First-principles data

When MoNb₄ (P1̄) is calculated with PBEsol, the volume is 17.0 Å³ per atom.